DFT results

## H atom transfer from adsorbed CH2C to the Al-terminated NiAl(100) surface, leaving CHC*
rev-vdW-DF2 results
C-H bond length in the transition state (breaking bond): 1.84 Å
magnitude of the imaginary vibrational wavenumber at the saddle point, slab kept rigid: 649 cm-1
q_ads(TS), net Bader charge: -2.65 e
zero-point energy correction to the forward activation energy: -0.14 eV

## single Al adatom on the Al_0.75Ag_0.25 surface alloy on Al(111) (alloyed in the top layer only)
transition-state theory on RPBE with r2SCAN+rVV10's prefactor results
remark: not checked against measurements; the added element's arrangement is assumed
single-path hopping rate in the most favourable direction at 25 °C: 2.4e+08 s⁻¹
single-path hopping rate in the most favourable direction at 100 °C: 1.8e+09 s⁻¹
single-path hopping rate in the most favourable direction at 250 °C: 1.7e+10 s⁻¹
single-path hopping rate in the most favourable direction at 400 °C: 5.9e+10 s⁻¹

## amorphous mixed oxide of indium, gallium and zinc in the atomic proportions 3:2:1, O atom (bonded to 1 Ga and 2 Zn at 1.80 to 1.95 Å), defect-free quenched configuration #8
HSE06 on r2SCAN geometries results
remark: such values missed their lab check; a learned potential made the glass
¹⁷O C_Q: 3.89 MHz

## binding of C10H12N2O8⁴⁻ to [Y(H2O)8]³⁺ in water to give [Y(C10H12N2O8)(H2O)2]⁻ and 6 H2O, ligand, in any protonation state: ethylenediaminetetraacetate
r2SCAN-D4/SMD//B3LYP-D4 with 12 explicit outer waters results
remark: the same calculation in ωB97M-V/SMD missed its lab check; the method's mean absolute error on like measurements is 2.9 log units
log10 of the stability constant at 25 °C: 37.0